Relaxed structures from a DFT study of C on Si's site next to N on C's site in SiC (F-43m)

They can include metastable forms and reference structures, such as a clean host or a free molecule. Learned potentials proposed many of the starting structures, and made any amorphous part.

A periodic cell (C128NSi127, charge +1), relaxed in HSE06:
256
Lattice="-8.6979 8.6979 8.6979 8.6979 -8.6979 8.6979 8.6979 8.6979 -8.6979" pbc="T T T"
C 7.723 7.814 -7.724
Si 8.724 6.587 -6.559
Si 6.507 8.749 -6.507
C 7.621 5.48 -5.477
C 5.451 7.616 -5.452
Si 4.351 4.35 -4.351
Si 8.701 4.368 -4.367
Si 6.53 6.53 -4.354
Si 4.35 8.704 -4.35
C 3.259 3.26 -3.259
C 7.61 3.276 -3.275
C 11.966 3.259 -3.258
C 5.439 5.44 -3.269
C 9.785 5.438 -3.262
C 3.266 7.61 -3.266
C 7.61 7.611 -3.259
C 5.435 9.783 -3.257
C 3.266 11.952 -3.266
Si 8.696 2.182 -2.181
Si 13.052 2.168 -2.168
Si 6.518 4.348 -2.177
Si 10.873 4.347 -2.174
Si 2.176 4.355 -2.176
Si 4.351 6.524 -2.175
Si 8.697 6.521 -2.171
Si 2.176 8.7 -2.176
Si 6.523 8.697 -2.168
Si 4.349 10.87 -2.171
Si 2.183 13.036 -2.183
C 7.609 1.091 -1.091
C 11.956 1.088 -1.087
C 1.083 3.274 -1.084
C 5.424 3.252 -1.09
C 9.782 3.264 -1.089
C 3.26 5.436 -1.088
C 7.605 5.433 -1.087
C 1.089 7.612 -1.089
C 5.434 7.61 -1.085
C 3.262 9.785 -1.085
C 1.088 11.961 -1.089
Si 13.032 0.003 0.003
Si 2.111 2.139 -0.026
Si 6.52 2.173 -0.002
Si 10.866 2.175 -0.001
Si 4.33 4.332 -0.004
Si 8.694 4.348 0
Si -0.003 4.364 0.003
Si 2.176 6.528 0.001
Si 6.516 6.517 0.002
Si 0.002 8.701 -0.002
Si 4.349 8.699 0.004
Si 2.175 10.873 0.002
Si 0.004 13.051 -0.004
C -0.273 0.273 0.272
C 0.884 0.975 0.974
C 7.609 -1.09 1.09
C 11.956 -1.087 1.088
C 5.429 1.083 1.082
C 9.782 1.085 1.085
C 14.115 1.098 1.098
C 3.218 3.221 1.077
C -1.098 3.281 1.098
C 7.606 3.261 1.087
C 11.955 3.263 1.085
C 1.087 5.44 1.088
C 5.422 5.424 1.087
C 9.783 5.436 1.087
C -1.085 7.614 1.085
C 3.265 7.611 1.093
C 7.607 7.607 1.088
C 1.091 9.787 1.09
C 5.437 9.785 1.092
C -1.083 11.967 1.082
C 3.262 11.963 1.088
C 1.085 14.17 1.054
Si 2.111 -0.026 2.139
Si 8.696 -2.181 2.181
Si 13.052 -2.168 2.167
Si 6.52 -0.001 2.172
Si 10.866 -0.001 2.175
Si -0.051 2.191 2.191
Si 4.333 2.164 2.164
Si 8.694 2.172 2.171
Si 13.028 2.185 2.185
Si 2.168 4.344 2.167
Si 6.517 4.345 2.175
Si 10.868 4.349 2.172
Si -2.185 4.368 2.185
Si 0.001 6.53 2.175
Si 4.35 6.521 2.18
Si 8.696 6.523 2.175
Si -2.172 8.702 2.171
Si 2.181 8.7 2.181
Si 6.525 8.696 2.178
Si 0.001 10.876 2.172
Si 4.352 10.873 2.181
Si -2.164 13.063 2.164
Si 2.174 13.061 2.163
C 3.218 1.077 3.221
C 1.082 3.247 3.246
C 3.259 -3.259 3.26
C 7.61 -3.274 3.276
C 11.966 -3.258 3.259
C 1.083 -1.083 3.273
C 5.424 -1.089 3.252
C 9.782 -1.088 3.263
C -1.098 1.098 3.281
C 7.606 1.087 3.26
C 11.955 1.085 3.263
C -3.263 3.263 3.263
C 5.424 3.255 3.255
C 9.784 3.256 3.256
C -1.085 5.441 3.263
C 3.258 5.43 3.259
C 7.609 5.436 3.265
C -3.256 7.612 3.256
C 1.088 7.614 3.263
C 5.446 7.609 3.274
C -1.087 9.79 3.26
C 3.274 9.786 3.276
C -3.255 11.972 3.255
C 1.089 11.972 3.252
Si 6.518 -2.177 4.348
Si 10.873 -2.174 4.346
Si 4.33 -0.003 4.331
Si 8.694 0.001 4.348
Si 2.168 2.168 4.343
Si 6.517 2.175 4.345
Si 10.868 2.172 4.349
Si -4.35 4.35 4.349
Si -0.006 4.348 4.348
Si 4.348 4.347 4.347
Si 8.699 4.342 4.341
Si -2.172 6.528 4.349
Si 2.174 6.523 4.346
Si -4.342 8.697 4.341
Si -0.001 8.702 4.348
Si -2.175 10.879 4.345
Si 2.177 10.878 4.348
Si 4.351 -4.351 4.35
Si 8.701 -4.366 4.368
Si 2.176 -2.176 4.354
Si -0.003 0.003 4.364
Si -2.185 2.185 4.368
Si 6.535 6.524 4.363
Si 4.366 8.695 4.368
C 5.439 -3.268 5.44
C 9.785 -3.262 5.437
C 3.26 -1.087 5.436
C 7.605 -1.086 5.433
C 1.087 1.088 5.439
C 5.422 1.088 5.423
C 9.783 1.087 5.436
C -1.085 3.263 5.441
C 3.258 3.259 5.429
C 7.609 3.265 5.435
C -3.254 5.432 5.432
C 1.088 5.432 5.431
C 5.438 5.439 5.439
C 9.795 5.42 5.42
C -5.42 7.601 5.42
C -1.087 7.613 5.436
C 3.262 7.611 5.437
C -3.265 9.787 5.435
C 1.087 9.791 5.433
C 7.621 -5.476 5.48
C 7.644 7.612 5.471
C 5.477 9.775 5.48
Si 6.53 -4.354 6.529
Si 4.351 -2.175 6.524
Si 8.697 -2.17 6.521
Si 2.177 0.001 6.527
Si 6.516 0.002 6.517
Si 0.001 2.175 6.53
Si 4.35 2.18 6.521
Si 8.696 2.175 6.522
Si -2.172 4.349 6.527
Si 2.174 4.347 6.522
Si 6.535 4.363 6.523
Si -4.338 6.515 6.515
Si -0.002 6.522 6.522
Si 4.343 6.522 6.521
Si 8.759 6.52 6.52
Si -6.52 8.637 6.52
Si -2.175 8.7 6.522
Si 2.17 8.699 6.521
Si -4.363 10.861 6.523
Si 8.724 -6.559 6.586
Si 6.559 8.672 6.586
N -7.472 7.472 7.471
C 5.451 -5.451 7.616
C 3.266 -3.266 7.61
C 7.61 -3.258 7.611
C 1.089 -1.089 7.612
C 5.434 -1.084 7.609
C -1.085 1.085 7.613
C 3.265 1.093 7.611
C 7.607 1.089 7.607
C -3.256 3.256 7.611
C 1.088 3.264 7.613
C 5.446 3.274 7.608
C -5.42 5.42 7.6
C -1.087 5.436 7.613
C 3.262 5.438 7.61
C 7.644 5.472 7.612
C -3.263 7.609 7.609
C 1.086 7.609 7.609
C 5.424 7.615 7.614
C -5.472 9.752 7.612
C 7.723 -7.723 7.814
Si -6.52 6.52 8.637
Si 6.507 -6.507 8.749
Si 4.35 -4.35 8.703
Si 2.176 -2.176 8.7
Si 6.523 -2.168 8.697
Si 0.002 -0.001 8.7
Si 4.349 0.004 8.698
Si -2.172 2.172 8.702
Si 2.181 2.182 8.7
Si 6.525 2.178 8.696
Si -4.342 4.342 8.696
Si -0.001 4.348 8.702
Si 4.366 4.368 8.694
Si -2.175 6.523 8.699
Si 2.17 6.521 8.699
Si 6.559 6.587 8.672
Si -4.353 8.694 8.694
Si -0.003 8.696 8.696
C 5.435 -3.257 9.783
C 3.262 -1.085 9.785
C 1.091 1.091 9.786
C 5.437 1.092 9.785
C -1.087 3.261 9.79
C 3.274 3.276 9.785
C -3.265 5.436 9.786
C 1.087 5.433 9.791
C 5.477 5.48 9.775
C -5.472 7.613 9.752
Si 4.349 -2.17 10.87
Si 2.175 0.002 10.872
Si 0.001 2.173 10.876
Si 4.352 2.181 10.872
Si -2.175 4.345 10.879
Si 2.177 4.348 10.877
Si -4.363 6.524 10.861
C 3.266 -3.266 11.952
C 1.088 -1.088 11.961
C -1.083 1.083 11.966
C 3.262 1.089 11.962
C -3.255 3.255 11.972
C 1.089 3.252 11.972
Si 2.183 -2.183 13.035
Si 0.004 -0.004 13.051
Si -2.164 2.164 13.062
Si 2.174 2.163 13.061
C 1.085 1.054 14.169

A periodic cell (C128NSi127, net moment 1 μB), relaxed in HSE06:
256
Lattice="-8.6979 8.6979 8.6979 8.6979 -8.6979 8.6979 8.6979 8.6979 -8.6979" pbc="T T T"
Si 6.533 6.533 -4.367
Si 4.349 4.35 -4.349
C 3.259 3.259 -3.259
C 7.611 3.274 -3.275
C 11.965 3.259 -3.26
C 5.442 5.443 -3.273
C 9.787 5.447 -3.275
C 3.274 7.611 -3.275
C 7.616 7.616 -3.27
C 5.447 9.787 -3.275
C 3.259 11.965 -3.26
Si 4.331 2.174 -2.159
Si 8.696 2.181 -2.182
Si 2.174 4.332 -2.159
Si 6.523 4.353 -2.181
Si 10.875 4.351 -2.182
Si 4.353 6.523 -2.181
Si 8.7 6.527 -2.18
Si 2.181 8.697 -2.182
Si 6.526 8.7 -2.18
Si 4.351 10.875 -2.182
C 3.228 1.09 -1.053
C 7.61 1.091 -1.09
C 11.958 1.087 -1.088
C 1.09 3.228 -1.053
C 14.172 3.221 -1.08
C 5.435 3.264 -1.089
C 9.785 3.265 -1.093
C 3.264 5.435 -1.089
C 7.612 5.438 -1.092
C 1.091 7.61 -1.09
C 5.438 7.612 -1.092
C 3.265 9.785 -1.093
C 1.087 11.958 -1.088
C 3.22 14.172 -1.08
Si 4.341 0.006 0.005
Si 8.696 0.001 0.001
Si 15.272 2.107 0.011
Si 6.523 2.176 -0.001
Si 10.872 2.175 -0.002
Si 0.006 4.341 0.005
Si 13.066 4.327 0.001
Si 4.358 4.358 0.002
Si 8.698 4.35 -0.004
Si 2.176 6.523 -0.001
Si 6.527 6.528 -0.003
Si 0.001 8.696 0.001
Si 4.35 8.699 -0.004
Si 2.175 10.872 -0.002
Si 4.327 13.066 0.001
Si 2.107 15.272 0.011
Si 2.179 2.179 0.066
C 3.228 -1.052 1.09
C 7.61 -1.09 1.09
C 11.958 -1.088 1.087
C 5.436 1.09 1.089
C 9.785 1.088 1.087
C 14.133 1.082 1.082
C -1.053 3.228 1.09
C 3.284 3.284 1.098
C 7.612 3.262 1.084
C 11.963 3.258 1.087
C 1.089 5.436 1.089
C 5.444 5.444 1.086
C 9.787 5.434 1.085
C -1.09 7.61 1.09
C 3.262 7.612 1.084
C 7.613 7.613 1.085
C 1.087 9.785 1.087
C 5.434 9.787 1.085
C -1.088 11.958 1.087
C 3.258 11.963 1.087
C 1.082 14.133 1.082
N 1.249 1.25 1.249
Si 15.272 0.011 2.107
Si 0.011 15.272 2.107
Si 4.331 -2.159 2.173
Si 8.696 -2.181 2.181
Si 6.523 -0.001 2.176
Si 10.872 -0.002 2.175
Si 2.179 0.066 2.179
Si 0.066 2.179 2.178
Si 4.36 2.184 2.184
Si 8.698 2.174 2.174
Si 13.051 2.171 2.171
Si -2.159 4.332 2.173
Si 10.874 4.349 2.174
Si 2.184 4.36 2.184
Si 6.527 4.35 2.171
Si -0.001 6.523 2.176
Si 4.35 6.527 2.171
Si 8.699 6.523 2.171
Si -2.181 8.697 2.181
Si 2.174 8.698 2.174
Si 6.523 8.699 2.171
Si -0.002 10.872 2.175
Si 4.348 10.874 2.174
Si 2.171 13.051 2.171
C 1.09 -1.052 3.228
C 14.172 -1.079 3.22
C -1.053 1.09 3.228
C -1.079 14.172 3.22
C 3.259 -3.258 3.258
C 7.611 -3.275 3.274
C 11.965 -3.26 3.259
C 5.435 -1.088 3.264
C 9.785 -1.093 3.265
C 3.284 1.098 3.283
C 7.612 1.085 3.261
C 11.963 1.087 3.258
C -3.259 3.259 3.258
C 1.098 3.284 3.283
C 5.445 3.267 3.266
C 9.786 3.262 3.261
C -1.089 5.435 3.264
C 3.266 5.445 3.266
C 7.612 5.434 3.256
C -3.275 7.611 3.274
C 1.084 7.612 3.261
C 5.434 7.612 3.256
C -1.093 9.785 3.265
C 3.261 9.786 3.261
C -3.26 11.965 3.259
C 1.087 11.963 3.258
Si 4.349 -4.349 4.349
Si 2.174 -2.159 4.331
Si 0.006 0.006 4.341
Si 8.698 -0.003 4.35
Si 13.066 0.001 4.327
Si -2.159 2.174 4.331
Si 10.874 2.175 4.348
Si -4.349 4.35 4.349
Si 4.35 4.35 4.35
Si 8.695 4.348 4.348
Si 6.516 6.517 4.336
Si -0.004 8.699 4.35
Si 4.348 8.695 4.348
Si 8.692 8.692 4.345
Si 2.175 10.874 4.348
Si 0.001 13.066 4.327
Si 6.523 -2.181 4.353
Si 10.875 -2.181 4.351
Si 4.358 0.002 4.358
Si 2.184 2.184 4.36
Si 6.527 2.172 4.35
Si 0.002 4.358 4.358
Si -2.181 6.523 4.352
Si 2.172 6.527 4.35
Si 10.863 6.526 4.357
Si -2.181 10.875 4.351
Si 6.526 10.863 4.357
C 5.442 -3.273 5.442
C 9.787 -3.275 5.447
C 3.264 -1.088 5.435
C 7.612 -1.092 5.438
C 1.089 1.09 5.436
C 5.444 1.086 5.443
C 9.787 1.085 5.434
C -1.089 3.264 5.435
C 3.266 3.267 5.445
C 7.612 3.256 5.434
C -3.273 5.443 5.442
C 1.086 5.444 5.443
C 5.433 5.433 5.433
C 9.776 5.44 5.439
C -1.092 7.612 5.438
C 3.256 7.612 5.434
C 7.598 7.598 5.415
C -3.275 9.787 5.447
C 1.085 9.787 5.434
C 5.44 9.776 5.44
Si 6.533 -4.367 6.533
Si 4.353 -2.181 6.523
Si 8.7 -2.18 6.526
Si 2.176 -0.001 6.523
Si 6.527 -0.003 6.527
Si -0.001 2.176 6.523
Si 4.35 2.172 6.527
Si 8.699 2.172 6.523
Si 6.516 4.337 6.516
Si -2.181 4.353 6.523
Si 2.172 4.35 6.527
Si 10.863 4.357 6.526
Si -4.367 6.533 6.533
Si -0.003 6.528 6.527
Si 4.336 6.517 6.516
Si 8.661 6.518 6.518
Si -2.18 8.7 6.526
Si 2.171 8.699 6.523
Si 6.518 8.661 6.518
Si 4.357 10.863 6.526
C 3.274 -3.275 7.61
C 7.616 -3.269 7.616
C 1.091 -1.09 7.609
C 5.438 -1.092 7.612
C -1.09 1.091 7.609
C 3.262 1.085 7.611
C 7.613 1.085 7.613
C -3.275 3.274 7.61
C 1.084 3.262 7.611
C 5.434 3.256 7.612
C -1.092 5.438 7.612
C 3.256 5.434 7.612
C 7.598 5.415 7.597
C -3.27 7.616 7.616
C 1.085 7.613 7.613
C 5.415 7.598 7.597
C 9.597 7.689 7.689
C 7.689 9.597 7.689
C 8.381 8.381 8.381
Si 2.181 -2.181 8.696
Si 6.526 -2.18 8.7
Si 0.001 0.001 8.696
Si 4.35 -0.003 8.698
Si -2.181 2.181 8.696
Si 2.174 2.174 8.698
Si 6.523 2.172 8.699
Si 4.348 4.348 8.695
Si 8.692 4.345 8.692
Si -0.004 4.35 8.698
Si -2.18 6.527 8.7
Si 2.171 6.523 8.699
Si 6.518 6.518 8.661
Si 4.345 8.692 8.692
C 7.689 7.689 9.597
C 5.447 -3.275 9.787
C 3.265 -1.093 9.785
C 1.087 1.088 9.785
C 5.434 1.085 9.787
C -1.093 3.265 9.785
C 3.261 3.262 9.786
C -3.275 5.447 9.787
C 1.085 5.434 9.787
C 5.44 5.44 9.776
Si 4.351 -2.181 10.875
Si 2.175 -0.002 10.872
Si -0.002 2.175 10.872
Si 4.348 2.175 10.874
Si 2.174 4.349 10.874
Si -2.181 4.351 10.875
Si 6.526 4.357 10.863
Si 4.357 6.526 10.863
C 3.259 -3.26 11.964
C 1.087 -1.088 11.958
C -1.088 1.087 11.958
C 3.258 1.087 11.962
C -3.26 3.259 11.964
C 1.087 3.258 11.962
Si 4.327 0.001 13.066
Si 2.171 2.171 13.051
Si 0.001 4.327 13.066
C 1.082 1.082 14.132
C 3.221 -1.079 14.172
C -1.079 3.221 14.172
Si 2.107 0.011 15.272
Si 0.011 2.107 15.272

A periodic cell (C128NSi127, charge +1), relaxed in DD-r2SCAN (15.3% exact exchange):
256
Lattice="-8.6886 8.6886 8.6886 8.6886 -8.6886 8.6886 8.6886 8.6886 -8.6886" pbc="T T T"
C 7.712 7.802 -7.712
Si 8.715 6.578 -6.55
Si 6.499 8.739 -6.499
C 7.612 5.473 -5.47
C 5.445 7.608 -5.445
Si 8.692 4.362 -4.361
Si 4.346 4.345 -4.346
Si 6.523 6.522 -4.349
Si 4.344 8.694 -4.345
C 3.255 3.256 -3.255
C 7.601 3.271 -3.27
C 11.953 3.255 -3.254
C 5.433 5.434 -3.264
C 9.774 5.431 -3.258
C 3.262 7.602 -3.262
C 7.601 7.603 -3.255
C 5.428 9.773 -3.253
C 3.261 11.939 -3.262
Si 8.686 2.178 -2.178
Si 13.038 2.165 -2.165
Si 2.173 4.35 -2.174
Si 6.511 4.343 -2.175
Si 10.861 4.341 -2.171
Si 4.346 6.517 -2.172
Si 8.687 6.514 -2.168
Si 2.173 8.69 -2.173
Si 6.515 8.687 -2.165
Si 4.343 10.858 -2.168
Si 2.179 13.021 -2.18
C 7.6 1.089 -1.089
C 11.943 1.086 -1.085
C 5.417 3.248 -1.088
C 1.082 3.27 -1.082
C 9.771 3.259 -1.087
C 3.256 5.43 -1.086
C 7.596 5.427 -1.085
C 1.087 7.603 -1.087
C 5.428 7.601 -1.083
C 3.257 9.774 -1.083
C 1.087 11.948 -1.087
Si 13.017 0.003 0.004
Si 2.11 2.137 -0.027
Si 6.512 2.17 -0.001
Si 10.854 2.172 -0.001
Si 4.325 4.327 -0.003
Si 8.684 4.343 0.001
Si -0.004 4.359 0.004
Si 2.173 6.52 0.001
Si 6.509 6.51 0.002
Si 0.001 8.691 -0.001
Si 4.344 8.689 0.004
Si 2.172 10.861 0.002
Si 0.003 13.037 -0.004
C -0.272 0.271 0.272
C 0.885 0.976 0.976
C 7.6 -1.09 1.09
C 11.943 -1.086 1.087
C 5.422 1.081 1.082
C 9.771 1.084 1.085
C 14.099 1.097 1.097
C 3.214 3.218 1.076
C -1.098 3.277 1.097
C 7.597 3.257 1.086
C 11.941 3.259 1.085
C 1.085 5.433 1.087
C 5.416 5.417 1.087
C 9.772 5.43 1.086
C -1.085 7.605 1.085
C 3.26 7.603 1.092
C 7.599 7.599 1.088
C 1.089 9.775 1.09
C 5.431 9.774 1.091
C 3.258 11.949 1.088
C -1.082 11.953 1.082
C 1.084 14.153 1.053
Si 2.11 -0.028 2.138
Si 8.686 -2.179 2.179
Si 13.038 -2.166 2.165
Si 6.512 -0.002 2.17
Si 10.854 -0.001 2.173
Si -0.052 2.189 2.19
Si 4.328 2.161 2.162
Si 8.684 2.169 2.17
Si 13.013 2.182 2.183
Si 2.165 4.338 2.166
Si 6.509 4.34 2.173
Si 10.856 4.344 2.17
Si -2.183 4.363 2.183
Si 0 6.522 2.173
Si 4.344 6.513 2.178
Si 8.686 6.515 2.173
Si -2.17 8.692 2.17
Si 2.177 8.69 2.179
Si 6.518 8.686 2.176
Si 0.001 10.864 2.17
Si 4.347 10.86 2.179
Si -2.162 13.048 2.162
Si 2.172 13.046 2.161
C 5.418 -1.089 3.249
C 3.214 1.076 3.219
C 1.079 3.243 3.244
C 1.087 11.958 3.249
C 3.255 -3.256 3.257
C 7.602 -3.271 3.272
C 11.953 -3.255 3.256
C 1.082 -1.083 3.27
C 9.771 -1.088 3.26
C -1.098 1.097 3.278
C 7.597 1.085 3.257
C 11.941 1.084 3.26
C -3.261 3.26 3.26
C 5.417 3.251 3.252
C 9.773 3.252 3.253
C -1.085 5.435 3.26
C 3.253 5.423 3.256
C 7.6 5.429 3.262
C -3.254 7.603 3.253
C 1.086 7.605 3.26
C 5.439 7.6 3.271
C -1.086 9.779 3.257
C 3.27 9.774 3.272
C -3.252 11.959 3.252
Si 4.346 -4.347 4.346
Si 6.511 -2.175 4.344
Si 10.861 -2.172 4.342
Si 4.325 -0.004 4.328
Si 8.684 0 4.344
Si 2.165 2.165 4.339
Si 6.509 2.172 4.341
Si 10.856 2.169 4.345
Si -4.346 4.345 4.346
Si -0.007 4.343 4.344
Si 4.342 4.341 4.342
Si 8.689 4.337 4.338
Si -2.171 6.52 4.345
Si 2.17 6.515 4.342
Si -4.338 8.687 4.338
Si -0.001 8.692 4.344
Si -2.173 10.867 4.341
Si 2.174 10.865 4.344
Si 8.692 -4.361 4.363
Si 2.173 -2.174 4.35
Si -0.004 0.003 4.36
Si -2.183 2.182 4.364
Si 6.527 6.516 4.359
Si 4.36 8.684 4.363
C 5.433 -3.265 5.435
C 9.774 -3.259 5.432
C 3.256 -1.087 5.431
C 7.596 -1.086 5.428
C 1.085 1.086 5.434
C 5.416 1.086 5.418
C 9.771 1.085 5.431
C -1.085 3.259 5.435
C 3.253 3.255 5.424
C 7.6 3.261 5.43
C -3.252 5.426 5.427
C 1.086 5.426 5.426
C 5.431 5.433 5.434
C 9.784 5.414 5.415
C -5.415 7.592 5.415
C -1.086 7.604 5.431
C 3.258 7.602 5.432
C -3.262 9.776 5.43
C 1.085 9.78 5.428
C 7.612 -5.47 5.474
C 7.635 7.603 5.466
C 5.469 9.764 5.474
Si 6.523 -4.35 6.523
Si 4.346 -2.173 6.518
Si 8.687 -2.169 6.515
Si 2.173 0 6.521
Si 6.509 0.001 6.511
Si 0 2.172 6.523
Si 4.344 2.177 6.514
Si 8.686 2.172 6.516
Si -2.171 4.344 6.521
Si 2.17 4.341 6.516
Si 6.527 4.358 6.517
Si -4.334 6.508 6.509
Si -0.003 6.515 6.515
Si 4.338 6.514 6.515
Si 8.748 6.513 6.514
Si -6.514 8.628 6.514
Si -2.173 8.69 6.516
Si 2.167 8.689 6.515
Si -4.359 10.849 6.517
Si 8.715 -6.551 6.579
Si 6.55 8.661 6.579
N -7.463 7.461 7.462
C 5.445 -5.446 7.609
C 3.262 -3.263 7.603
C 7.601 -3.256 7.604
C 1.087 -1.088 7.604
C 5.428 -1.084 7.602
C -1.085 1.084 7.606
C 3.26 1.091 7.603
C 7.599 1.087 7.6
C -3.254 3.252 7.604
C 1.086 3.259 7.606
C 5.439 3.27 7.601
C -5.415 5.414 7.593
C -1.086 5.43 7.605
C 3.258 5.431 7.603
C 7.635 5.465 7.604
C -3.26 7.601 7.602
C 1.084 7.6 7.601
C 5.418 7.606 7.607
C -5.466 9.741 7.604
C 7.712 -7.713 7.803
Si -6.514 6.513 8.629
Si 6.499 -6.5 8.74
Si 4.344 -4.345 8.695
Si 2.173 -2.174 8.691
Si 6.515 -2.166 8.688
Si 0.001 -0.002 8.692
Si 4.344 0.003 8.689
Si -2.17 2.169 8.693
Si 2.177 2.178 8.691
Si 6.518 2.175 8.687
Si -4.338 4.337 8.688
Si -0.001 4.343 8.693
Si 4.36 4.362 8.685
Si -2.173 6.515 8.691
Si 2.167 6.514 8.69
Si 6.55 6.578 8.662
Si -4.349 8.684 8.685
Si -0.003 8.687 8.688
C -5.466 7.603 9.742
C 5.428 -3.254 9.773
C 3.257 -1.084 9.775
C 1.089 1.089 9.776
C 5.431 1.09 9.775
C -1.086 3.257 9.78
C 3.27 3.271 9.775
C -3.262 5.429 9.776
C 1.085 5.427 9.78
C 5.469 5.473 9.765
Si -4.359 6.516 10.85
Si 4.343 -2.168 10.859
Si 2.172 0.001 10.861
Si 0.001 2.17 10.865
Si 4.347 2.178 10.861
Si -2.173 4.34 10.868
Si 2.174 4.343 10.866
C 3.262 -3.263 11.94
C 1.087 -1.088 11.949
C -1.082 1.081 11.954
C 3.258 1.087 11.95
C 1.087 3.248 11.959
C -3.252 3.251 11.96
Si 2.179 -2.181 13.022
Si 0.003 -0.005 13.038
Si -2.162 2.161 13.049
Si 2.172 2.16 13.047
C 1.084 1.052 14.154
